{"formula": "Al3Y", "sg": "Pm-3m, #221", "case": "cell parameters taken from YPt3", "xc": "vdW-DF-cx", "electronic density of states near the Fermi level (within about 0.2 eV) [states/eV per atom]": 0.253, "average electron speed at the Fermi level [10⁵ m/s]": 9.204, "Voigt–Reuss–Hill shear modulus [GPa]": 93.26, "Young's modulus E in the Hill approximation [GPa]": 225.3, "C11 [GPa]": 239.9, "C12 [GPa]": 72.78}
{"formula": "1T-PtSe2", "case": "+0.5% (0001) biaxial strain", "xc": "DFT-LDA", "electronic density of states near the Fermi level (within about 0.2 eV) [states/eV per atom]": 0.252, "average electron speed at the Fermi level [10⁵ m/s]": 4.902}
{"formula": "HfTi3CN3", "sg": "Amm2, #38", "xc": "WC", "electronic density of states near the Fermi level (within about 0.2 eV) [states/eV per atom]": 0.375}
{"formula": "Ti2S2SeTe", "sg": "P3m1, #156", "xc": "PBE+D3(BJ)", "electronic density of states near the Fermi level (within about 0.2 eV) [states/eV per atom]": 0.378}
{"formula": "AlNbTiC", "sg": "P-3m1, #164", "case": "+1.5% (0001) biaxial strain", "xc": "GGA-PBE", "electronic density of states near the Fermi level (within about 0.2 eV) [states/eV per atom]": 0.323}
{"formula": "CsCl-type OsHf", "case": "+2% (111) biaxial strain", "xc": "r²SCAN", "electronic density of states near the Fermi level (within about 0.2 eV) [states/eV per atom]": 0.126}
{"formula": "D022 Ga3Ta", "xc": "DFT-LDA", "electronic density of states near the Fermi level (within about 0.2 eV) [states/eV per atom]": 0.210}
{"formula": "Ti4CN3", "sg": "Cmmm, #65", "xc": "GGA-PBEsol", "electronic density of states near the Fermi level (within about 0.2 eV) [states/eV per atom]": 0.355}
{"formula": "Sn4CuAu3", "sg": "C2/m, #12", "case": "-2% (001) biaxial strain", "xc": "DFT-LDA", "electronic density of states near the Fermi level (within about 0.2 eV) [states/eV per atom]": 0.318, "elastic strain energy [meV atom⁻¹]": 7.455, "avg. in-plane stress (+ = tension) [GPa]": -2.903}
{"formula": "HfMoZr2Si4", "sg": "Pm, #6", "xc": "r²SCAN", "electronic density of states near the Fermi level (within about 0.2 eV) [states/eV per atom]": 0.467}
{"formula": "tetragonal YC2", "xc": "AM05+SOC", "electronic density of states near the Fermi level (within about 0.2 eV) [states/eV per atom]": 0.253, "average electron speed at the Fermi level [10⁵ m/s]": 9.479}
{"formula": "AuAlNBr", "sg": "R3m", "xc": "r2SCAN+rVV10", "electronic density of states near the Fermi level (within about 0.2 eV) [states/eV per atom]": 0.421, "average electron speed at the Fermi level [10⁵ m/s]": 2.966}
{"formula": "ReMoS4", "case": "isolated sheet", "xc": "revPBE", "electronic density of states near the Fermi level (within about 0.2 eV) [states/eV per atom]": 0.542}
{"formula": "Ag", "sg": "R-3m, #166", "xc": "GGA-PBE", "electronic density of states near the Fermi level (within about 0.2 eV) [states/eV per atom]": 0.285, "average electron speed at the Fermi level [10⁵ m/s]": 13.03}
{"formula": "PtMgO2", "sg": "R-3m, #166", "case": "uniaxial [11-20] strain of +3%", "xc": "GGA-PBE", "electronic density of states near the Fermi level (within about 0.2 eV) [states/eV per atom]": 0.845, "average electron speed at the Fermi level [10⁵ m/s]": 2.470, "elastic strain energy [meV atom⁻¹]": 3.131, "uniaxial tensile stress (negative in compression) [GPa]": 2.897}
{"formula": "SbGaPAs", "sg": "Pmm2, #25", "xc": "GGA-PBE", "electronic density of states near the Fermi level (within about 0.2 eV) [states/eV per atom]": 0.395, "average electron speed at the Fermi level [10⁵ m/s]": 5.198}
{"formula": "Nb2TaN3", "sg": "Immm, #71", "xc": "LAK", "electronic density of states near the Fermi level (within about 0.2 eV) [states/eV per atom]": 0.442}
{"formula": "SnTaSr2O6", "sg": "P4/mmm, #123", "case": "at p = 2.5 GPa", "xc": "DFT-LDA", "electronic density of states near the Fermi level (within about 0.2 eV) [states/eV per atom]": 0.151}
{"formula": "cubic perovskite RuBaO3", "xc": "GGA-PBEsol", "electronic density of states near the Fermi level (within about 0.2 eV) [states/eV per atom]": 0.703, "electron spin polarization in an energy window around E_F [%]": 3.79, "maximum local spin moment [μB]": 0.782}
{"formula": "VNbTaN3", "sg": "P3m1, #156", "case": "uniaxial [0001] strain of +3%", "xc": "DFT-LDA", "remark": "doubtful", "electronic density of states near the Fermi level (within about 0.2 eV) [states/eV per atom]": 0.095}
{"formula": "cubic Laves phase Ir2Sr", "case": "+1% (001) biaxial strain", "xc": "GGA-PBEsol", "electronic density of states near the Fermi level (within about 0.2 eV) [states/eV per atom]": 1.048, "elastic strain energy [meV atom⁻¹]": 2.314, "avg. in-plane stress (+ = tension) [GPa]": 2.083}
{"formula": "ReCl6", "sg": "R-3, #148", "case": "at p = 4 GPa", "xc": "DFT-LDA", "electronic density of states near the Fermi level (within about 0.2 eV) [states/eV per atom]": 0.728, "maximum local spin moment [μB]": 0.000}
{"formula": "Ni2Au", "sg": "Immm, #71", "case": "cell parameters taken from PtNi2", "xc": "GGA-PBE", "electronic density of states near the Fermi level (within about 0.2 eV) [states/eV per atom]": 1.621, "average electron speed at the Fermi level [10⁵ m/s]": 2.332, "electron spin polarization in an energy window around E_F [%]": -76.57, "maximum local spin moment [μB]": 0.490}
{"formula": "AlSb", "sg": "Cm", "case": "started as Cm", "xc": "DFT-LDA", "electronic density of states near the Fermi level (within about 0.2 eV) [states/eV per atom]": 0.460}